1T-HfS2 (P-3m1), at 300 K / r2SCAN+rVV10 / κL along a: 19 W/(m K) / lattice thermal conductivity along the b axis: 19 W/(m K) / phonon thermal conductivity parallel to c: 2.9 W/(m K)
monoclinic SrVSi2O6 (C2/c, #15), at 300 K / r2SCAN+U / κL along a: 6.9 W/(m K) / lattice thermal conductivity along the b axis: 5.1 W/(m K) / phonon thermal conductivity parallel to c: 8.4 W/(m K)
γ-Zn3(PO4)2, at 300 K / DFT (r2SCAN) / phononic part of the thermal conductivity: 1.3 W/(m K) / isotope-pure lattice thermal conductivity (LTC): 1.3 W/(m K) / lattice thermal conductivity of a polycrystal with 100 nm grains: 1.2 W/(m K) / thermal diffusivity α (lattice only): 0.58 mm²/s / CV: 2.31 MJ/(m³ K) / Cv-weighted anharmonic phonon linewidth as % of frequency: 5.2
monoclinic Mn2VSe4 (C2/m, #12), at 300 K / DFT (r2SCAN) (remark: metallic, and in good metals electrons carry most of the heat; the lattice part leaves out scattering by electrons, so may be too high) / κL along a: 2.2 W/(m K) / lattice thermal conductivity along the b axis: 2.7 W/(m K) / phonon thermal conductivity parallel to c: 2.0 W/(m K)
monoclinic SrCu(TeO3)2 (C2/c, #15), at 300 K / DFT (r2SCAN) / κL along a: 1.8 W/(m K) / lattice thermal conductivity along the b axis: 3.2 W/(m K) / phonon thermal conductivity parallel to c: 2.2 W/(m K)
orthorhombic MgTiN2 (Pnma, #62), at 600 K / DFT (r2SCAN) / κL along a: 6.7 W/(m K) / lattice thermal conductivity along the b axis: 16 W/(m K) / phonon thermal conductivity parallel to c: 6.5 W/(m K)
PrInO3 (Pnma), at 300 K / DFT (r2SCAN) / κL along a: 4.0 W/(m K) / lattice thermal conductivity along the b axis: 3.6 W/(m K) / phonon thermal conductivity parallel to c: 4.0 W/(m K)
stannite Cu2ZnGeS4 (I-42m), at 300 K / DFT (r2SCAN) / phononic part of the thermal conductivity: 9.2 W/(m K) / isotope-pure lattice thermal conductivity (LTC): 9.3 W/(m K) / lattice thermal conductivity of a polycrystal with 100 nm grains: 3.8 W/(m K) / thermal diffusivity α (lattice only): 4.6 mm²/s / CV: 2.02 MJ/(m³ K) / Cv-weighted anharmonic phonon linewidth as % of frequency: 2.4